Simulation summary

With MACE-MPA-0 (machine-learned potential), we obtain for monoclinic InScSi$_{2}$O$_{7}$ [C2] a volume of 12 Å^3/atom. Calculations on GeSb2Se2Te2 [Imm2] with PBEsol yield a volume of 29 Å^3/atom.